{"compound": "ordered Hf₀.₅Zr₀.₅O₂", "space_group": "Pc", "system": "rhodium-for-hafnium substitution, polar orthorhombic phase, Hf and Zr in alternate (001) planes, charge +1, spin 1, about C1 symmetry, nucleus: O with 1 Rh at 1.96 Å and 2 Zr at 2.06 to 2.21 Å, 1.96 Å from the atom with the most spin", "method": "HSE06", "PAW-sphere p spin population of the atom [electrons]": 0.031}
{"compound": "monoclinic hafnium dioxide", "space_group": "P2₁/c", "system": "complex of a barium-for-hafnium substitution and a tantalum-for-hafnium substitution, charge -2, spin 1/2, about C1 symmetry, nucleus: O with 1 Hf at 1.99 Å, 1 Ta at 1.99 Å and 1 Ba at 2.55 Å, 1.99 Å from the atom with the most spin", "method": "HSE06", "PAW-sphere p spin population of the atom [electrons]": 0.003}
{"compound": "monoclinic ZrO2", "space_group": "P21/c", "system": "Ge on Zr's site next to Nb on Zr's site, charge 0, spin 1/2, about C1 symmetry, nucleus: O with 1 Ge at 1.84 Å and 2 Zr at 2.12 to 2.16 Å, 1.84 Å from the atom with the most spin", "method": "HSE06", "remark": "this charge is never the stable one", "PAW-sphere p spin population of the atom [electrons]": 0.065}
{"compound": "sapphire (aluminium oxide)", "system": "complex of a zinc-for-aluminum substitution and hydrogen in an interstitial position, charge +2, spin 1, about C1 symmetry, nucleus: O with 4 Al at 1.88 to 2.03 Å, 4.46 Å from the atom with the most spin", "method": "HSE06", "PAW-sphere p spin population of the atom [electrons]": 0.148}
{"compound": "2H-aluminium nitride", "system": "complex of a carbon-for-nitrogen substitution and an oxygen-for-nitrogen substitution, charge +1, spin 1/2, about C1 symmetry, nucleus: N with 4 Al at 1.86 to 1.94 Å, 3.08 Å from the atom with the most spin", "method": "HSE06", "PAW-sphere p spin population of the atom [electrons]": 0.038}
{"compound": "α-quartz SiO2", "space_group": "P3221", "system": "As on Si's site next to S on O's site, charge 0, spin 1/2, about C1 symmetry, nucleus: O with 1 Si at 1.63 Å and 1 As at 1.75 Å, 3.2 Å from the atom with the most spin", "method": "HSE06", "PAW-sphere p spin population of the atom [electrons]": 0.018}
{"compound": "tetragonal germanium oxide", "system": "copper-for-germanium substitution, charge +1, spin 2, about C2v symmetry, nucleus: O with 2 Ge at 1.86 Å and 1 Cu at 1.94 Å, 1.94 Å from the atom with the most spin, mean of 2 alike", "method": "HSE06", "PAW-sphere p spin population of the atom [electrons]": 0.135}